Crystal	Symmetry	Case	Functional	Remark	Specific surface energy [J/m^2]
ordered Cs₀.₅Na₀.₅Cl	R3̄m, rhombohedral	(112̄0) surface, 4.4 Å film	SCAN	doubtful: it includes the strain energy of another functional's geometry	0.15